Simulation summary

compound  space group  case  functional  remark  result
wurtzite AlN:Hf with 18.8% cation-site substitution and 6.25% of cation sites vacant for charge compensation  -  0 GPa, Al₃₆Hf₉N₄₈ quasirandom supercell, single configuration  r²SCAN+rVV10  -  CN_eff(Al) 4.0; average bond length of Al 1.896 Å; CN_eff(Hf) 4.1; average bond length of Hf 2.058 Å; CN_eff(N) 3.6; average bond length of N 1.917 Å
cleavage of fluorine from surface-bound TiF₂, with TiF and F both staying adsorbed, on C54-TiSi₂(111) terminated by silicon  -  -  r²SCAN+rVV10//rev-vdW-DF2  this method puts whole depositions too far uphill  energy change of the surface reaction, each species adsorbed on its own 0.07 eV
Al₂O₃ on (001) silicon  -  O atom (bonded to 1 Si at 1.66 Å and 2 Al at 1.93 to 1.97 Å; 0.9 Å into the amorphous Al2O3 from the interface) in a stack  PBEsol ΔSCF on HSE06 geometries  atoms' shifts narrowly missed their lab check; one small model of the interface  ΔE_B(O 1s) referenced to the average line position inside the a-Al₂O₃ layer -0.33 eV; O 1s XPS shift (initial-state part, referenced to the average peak position inside the amorphous Al₂O₃ film) 0.53 eV; final-state contribution to the O 1s core-level shift relative to the mean line inside the amorphous Al₂O₃ -0.86 eV
the reaction RuH2(PF3)4(g) + 6 Al(C2H5)3(g) → RuAl6(s) + 4 PF3(g) + 18 C2H4(g) + 10 H2(g)  -  -  CCSD(T) with measured sublimation enthalpies and rev-vdW-DF2's formation energy of the solid  -  ΔH_298K for the reaction 13.75 eV
amorphous InGaZnO₄ with a low mass density of 5.53 g cm⁻³  -  O atom (bonded to 2 Ga and 2 Zn; 3.84 Å from the defect) at an O vacancy (charge +2; the missing O was bonded to 1 In, 2 Ga and 1 Zn; nearest metals Ga at 2.1 Å, Ga at 2.2 Å, In at 2.5 Å, Zn at 2.8 Å and Ga at 3.7 Å)  r2SCAN  such values missed their lab check; a learned potential made the glass  C_Q (e²qQ/h) of ¹⁷O -3.30 MHz; electric-field-gradient (EFG) asymmetry η 0.87
molybdenum phosphide (MoP)  P-6m2  self-supporting film (orientation (0001), thickness 0.8 nm), 5 atomic layers thick, P-terminated top and bottom, current in the [11-20] direction at 300 K  PBEsol on rescaled r²SCAN geometries  not checked against measurements  width-normalized ballistic conductance 8.52 G₀/nm; ballistic electrical conductance divided by cross-section area 0.836 ×10¹⁵ S/m²; ratio of ballistic conductance per cross-sectional area to that of the bulk 1.33; conductivity relative to bulk at the same constant relaxation time 0.576
H-capped silicon (100)-(2×1) surface, one H on each atom of the dimers  -  reaction SiH3Me → SiH2Me* + H* (opening one of the surface's Si-Si bonds; SiH3Me = methylsilane), lateral cell area: 1.18 nm²  rev-vdW-DF2//r²SCAN+rVV10  not checked against measurements  ΔE_r for forming the adsorbed products from the non-interacting reactants -0.25 eV
sapphire (Al₂O₃)  -  Mg_{Al}-C_{O} complex, charge +1, C1 symmetry, local vibrational mode: the only one  PBEsol at r²SCAN's lattice  its lab check passed, but had no case like this; may lie within the host's longitudinal optical band  harmonic frequency 904 cm-1
Sc2Ni2In  P4/mbm  r2SCAN structure  PBEsol + Boltzmann transport with a constant relaxation time  the same calculation in r2SCAN missed its lab check on Hall coefficients for a constant mean free path; so anisotropic that a polycrystal's value can lie far from the mean  ordinary R_H at 295 K (H ∥ a, low-field limit, negative if electron-like) 0.298 ×10⁻¹⁰ m³/C; ordinary Hall coefficient R_0 in the low-field limit (T = 295 K, H ∥ c, negative for electrons) -8.35 ×10⁻¹⁰ m³/C; directional mean of the ordinary Hall coefficient for ω_cτ ≪ 1 at 295 K (R_H < 0 for electrons) -2.59 ×10⁻¹⁰ m³/C
o-Hf₀.₅Zr₀.₅O₂ (Pca2₁, polar)  -  (101) epitaxial film, -1% biaxial strain, alloy modeled by one Hf₁₆Zr₁₆O₆₄ SQS  r²SCAN+rVV10  not checked against measurements  a 5.248 Å; b 4.989 Å; unit-cell edge c 5.058 Å
non-crystalline In–Ga–Zn oxide with [In]:[Ga]:[Zn] = 3:1:2  -  O atom (bonded to 3 In at 2.12 to 2.23 Å), quenched structure 7, no defects  HSE06 on r²SCAN geometries  such values missed their lab check; a learned potential made the glass  C_Q (e²qQ/h) of ¹⁷O 2.26 MHz
niobium cobalt silicide (NbCoSi)  Pnma  r2SCAN-relaxed structure, b < a < c  r²SCAN + Boltzmann transport with a constant mean free path  this method missed its lab check; the mean Hall coefficient's sign depends on the scattering that is assumed; the bands' parts of the mean Hall coefficient nearly cancel, so unequal scattering could change even its sign  ordinary R_H at 295 K (H ∥ a, low-field limit, negative if electron-like) -7.49 ×10⁻¹⁰ m³/C; normal Hall coefficient at 295 K (low field along b, negative for n-type conduction) 9.22 ×10⁻¹⁰ m³/C; ordinary Hall coefficient R_0 in the low-field limit (T = 295 K, H ∥ c, negative for electrons) 11.2 ×10⁻¹⁰ m³/C; directional mean of the ordinary Hall coefficient for ω_cτ ≪ 1 at 295 K (R_H < 0 for electrons) 4.30 ×10⁻¹⁰ m³/C
non-crystalline In–Ga–Zn oxide with [In]:[Ga]:[Zn] = 1:2:1  -  Ga atom (bonded to 4 O; 3.89 Å from the defect) at an O vacancy holding one H (charge +1; as H on metal; the missing O was bonded to 1 In, 2 Ga and 1 Zn; nearest metals Ga at 1.8 Å, Ga at 2.1 Å, In at 2.2 Å, Zn at 2.4 Å and Zn at 3.6 Å)  LAK on r²SCAN geometries  such values missed their lab check; a learned potential made the glass; the sign means little, as η is near 1  ⁷¹Ga C_Q -8.9 MHz
the aqueous cleavage of the Si-N bond of Si(NH2)2(OH)-NHSiH3 (a cluster model of silicon nitride) by H3PO4  -  3 further explicit waters, etchant at 1 mol/L, an alternative to the lowest path found, associative path  LC-ωPBE-D3(BJ)/SMD//B3LYP-D4  this method missed its lab check; ωB97M-V's Si-N barriers are far below those from measured etch rates  effective activation Gibbs energy at 25 °C (maximum rise above the lowest preceding minimum, reactants included) 55.9 kJ/mol
pristine Mo(110) surface  -  reaction Ti(NMe2)4 → Ti(NMe2)3* + NMe2* (dissociative adsorption), 1.12 nm² slab cell  r²SCAN+rVV10  -  ΔE_ZPE of the intrinsic activation barrier (adsorbed state → TS) -0.04 eV; ZPE correction to the apparent activation barrier, measured from the separated reactants -0.04 eV; ZPE(adsorbed state before reaction) − ZPE(separated reactants) 0.00 eV; zero-point energy correction to the reaction energy from the separated reactants to the product -0.02 eV
wurtzite InN  P6₃mc  point defect As_{In}, defect charge +2, conc. 1E20 cm-3, w/o free-carrier scattering, directional avg.  HSE06 (partly with r²SCAN force constants) + T-matrix and Boltzmann transport  the same calculation in r2SCAN missed its lab check on dopants that give free carriers; the defect's scattering is probably a little low  phonon thermal conductivity degradation (T = 300 K) 48 %; increase in inverse thermal conductivity at 300 K 6.9 m K/kW
MoO/MoSi₂(112) adsorption system (tetragonal phase, Si-terminated, 16.9 Si/nm² preadsorbed)  -  simulation cell of 1.24 nm² in the surface plane  rev-vdW-DF2  the surface itself rearranges; the layer rearranges into a lower form than its reference; the layer has a lower arrangement that the search missed  Bader charge on the adsorbate (net) -0.83 e; Δφ on adsorption 0.01 eV; highest harmonic vibrational frequency of the adsorbate 632 cm-1
elementary step SiCl₂I* → SiCl₂* + I* on the Si-terminated (011) surface of MnP-type RhSi (axes b < a < c)  -  -  r²SCAN+rVV10//rev-vdW-DF2  not checked against measurements  energy change of the surface reaction, each species adsorbed on its own -0.57 eV
polar orthorhombic (Pca21) Hf0.5Zr0.5O2 with S on 3.12% of the anion sites  -  0 GPa, Hf₁₆Zr₁₆O₆₂S₂ quasirandom supercell, single configuration  HSE06  not checked against measurements  K_VRH 205 GPa; G_H 106 GPa
C  Fd-3m  point defect Liᵢ, q = +1, n_def = 1 × 10²⁰ cm⁻³, no scattering by free carriers  HSE06 (partly with r²SCAN force constants) + T-matrix and Boltzmann transport  the same calculation in r2SCAN missed its lab check on dopants that give free carriers; from a small supercell, whose images affect the defect strongly  average phonon-defect relaxation rate 1/τ at 4 THz, force-constant change only 0.028 ns⁻¹; average phonon-defect relaxation rate 1/τ at 6 THz, force-constant change only 0.15 ns⁻¹; average phonon-defect relaxation rate 1/τ at 8 THz, force-constant change only 0.49 ns⁻¹; average phonon-defect relaxation rate 1/τ at 12 THz, force-constant change only 2.6 ns⁻¹; average phonon-defect relaxation rate 1/τ at 16 THz, force-constant change only 9.9 ns⁻¹; average phonon-defect relaxation rate 1/τ at 24 THz, force-constant change only 41 ns⁻¹
dried non-crystalline SiO₂ with strained, surface-exposed Si and free OH at an areal density of 1.4 nm⁻²  -  C atom (in CH3; bonded to 3 H, and to Si of the surface) of reacted InMe3 (split into C2H6In (on O) and CH3 (on Si)), adsorption density 0.69 nm⁻²  r²SCAN ΔSCF on r²SCAN+rVV10 geometries  not checked against measurements; one small patch, and a learned potential made the glass; the surface is metastable, as it has a lower form; other products may be lower  C 1s core-level shift relative to C bonded to 3 H and In in gas-phase InMe3 1.26 eV; initial-state part of the C 1s shift (relative to C bonded to 3 H and In in gaseous InMe3) 1.44 eV; final-state (screening) part of the C 1s shift (relative to C bonded to 3 H and In in gaseous InMe3) -0.18 eV
ionization of [Mg(NH₃)(H₂O)₅]²⁺ in water to H⁺ and the conjugate base [Mg(NH₃)(OH)(H₂O)₄]⁺  -  -  ωB97M-V/C-PCM//B3LYP-D4 with no outer waters and a literature proton hydration energy  the same calculation in ωB97M-V/SMD missed its lab check  acid dissociation constant (pKa) at 25 °C 10.8
Si-terminated IrSi(011) with adsorbed cyclo[C(CH₂CH₃)(SiI₃)CHCHCHCH] (axes b < a < c)  -  -  detailed balance with unit sticking on optB88-vdW//rev-vdW-DF2  the same calculation in rev-vdW-DF2 missed its lab check on binding energies  desorption rate constant at 200 °C, log10(k/s⁻¹) 1.1; desorption rate constant at 300 °C, log10(k/s⁻¹) 4.5; desorption rate constant at 400 °C, log10(k/s⁻¹) 6.9
gaseous GaMe2(CF3)  -  name: dimethyl(trifluoromethyl)gallium  B2GP-PLYP-D3(BJ)//ωB97X-D3(BJ)  -  vertical ionization energy 10.36 eV
stack of fcc copper (111) topped by Pt₂Si (112) in its I4/mmm phase  -  stack order bottom → top, 16:4 coincidence-lattice match, strained by at most 2.4%, twist angle 10° between consecutive crystals' close-packed rows  r2SCAN  an idealized interface  areal Bader charge density of the bottom Cu 1.2 e/nm²; upper-Pt₂Si net Bader charge per unit area -1.2 e/nm²
surface dissociation step N₂(ad) → 2 N(ad) on iridium(211)  -  -  rev-vdW-DF2  not checked against measurements  energy change of the surface reaction, each species adsorbed on its own -0.30 eV
a-SiOCN (11 at.% H, Si₄₀O₄₀N₁₈C₁₀H₁₄ supercell)  -  reaction Si-C + H2O → Si-OH + H-C of one molecule with one Si-C bond, at one 1.98 Å bond picked for a low transition state and for a low product, with the attacked Si bonded to 2 O, 1 N and 1 C, and the leaving C to 2 H and 2 Si at angles of 97°, 109° and 140° to the bond, with the molecule beside it, before it reacts  r²SCAN+rVV10  the glass is a bond-switching model  partial charge of the attacked silicon from Bader analysis 3.04 e; leaving C Bader charge -1.33 e; Bader charge of the oxygen from the molecule -1.29 e; Bader charge on the transferred H atom 0.64 e
intermetallic Al₃Sc  Pm-3m  (210) slab, outer planes as cut: AlSc/Al2/AlSc/Al2 at depths of 0.0/0.9/1.8/2.7 Å  optB88-vdW//rev-vdW-DF2  not checked against measurements  E_surf (at mid-range chemical potentials) 1.68 J/m^2
non-crystalline In–Ga–Zn oxide with [In]:[Ga]:[Zn] = 1:3:2  -  O atom (bonded to 2 Ga and 1 Zn; 3.75 Å from the defect) at interstitial H (charge -1; as a hydroxyl; nearest metals Zn at 2.6 Å, In at 2.6 Å, In at 2.7 Å, Ga at 3.0 Å and Ga at 3.1 Å)  LAK on r²SCAN geometries  such values missed their lab check; a learned potential made the glass; metals trap two of the electrons, and in HSE06 such forms are almost never as stable as charge +1  C_Q (e²qQ/h) of ¹⁷O -3.11 MHz
scandium aluminum nitride (ScAl₇N₈)  Cm  point defect Ag_{Sc}, ordered phase of the alloy, optimal growth conditions for incorporation, chemical potentials of 0 eV (Ag) and -3.33 eV (Sc) relative to their elemental references  r²SCAN with HSE06 band edges  the host itself is unstable; the chemical potentials are unsure; not checked against measurements  ΔE_f(q = +2) with the Fermi energy at the VBM 2.98 eV; ΔE_f(q = +1) with the Fermi energy at the VBM 3.29 eV; ΔE_f(q = 0) with the Fermi energy at the VBM 4.83 eV; ΔE_f(q = -2) with the Fermi energy at the VBM 9.90 eV
non-crystalline In–Ga–Zn oxide with [In]:[Ga]:[Zn] = 3:2:1  -  O atom (bonded to 2 In and 2 Ga; 3.98 Å from the defect) at an O vacancy holding one H (charge -1; as H on metal; the missing O was bonded to 3 In and 1 Ga; nearest metals Ga at 1.6 Å, In at 1.7 Å, In at 2.3 Å, In at 2.5 Å and Ga at 3.7 Å)  r2SCAN  not checked against measurements; a learned potential made the glass; it may ionize in a larger cell; metals trap two of the electrons, and in HSE06 such forms are almost never as stable as charge +1; without the cell's charged background, about 0.2 eV higher per unit of positive charge; with the core hole its sign may differ  initial-state ΔBE(O 1s) vs. the O mean in the defect-free film 0.31 eV; initial-state oxygen 1s core-electron binding energy minus that of the same atom without the defect -0.12 eV
the reactant complex of the gas-phase ligand exchange SnCl2 + AlH3 → SnHCl + AlH2Cl  -  singlet  ωB97M-V//ωB97X-D3(BJ)  not checked against measurements  relative enthalpy ΔH at 298 K (isolated reactants taken as zero) -16.2 kJ/mol